Simulation summary

[r2SCAN+rVV10] antipolar Pbca HfO2 co-doped with 3.12% La and 3.12% Al on the cation sublattice and charge-compensated by 1.56% vacancies on the O sublattice, stress-free, one quasi-random Hf30LaAlO63 cell: volume per cation site = 32.90 Å³
[r2SCAN+rVV10] wz-GaN with a cation-site Gd concentration of 25%, stress-free, one quasi-random Ga36Gd12N48 cell: volume per cation site = 25.74 Å³, c/a ratio = 1.585, mean internal parameter u = 0.3848
[r2SCAN+rVV10] polar orthorhombic (Pca21) Hf0.5Zr0.5O2 with Ti on 6.25% of the cation sites, clamped to the polar phase's (001) plane at -2% biaxial strain, in its own lowest orientation, one quasi-random Hf15Zr15Ti2O64 cell: volume per cation site = 33.22 Å³, mean in-plane stress (positive if tensile) = -0.3 GPa
[r2SCAN+rVV10] monoclinic (P21/c) HfO2, clamped to the polar phase's (111) plane at -3% biaxial strain, in its own lowest orientation (remark: the monoclinic phase is strongly distorted): volume per cation site = 33.76 Å³, mean in-plane stress (positive if tensile) = -6.7 GPa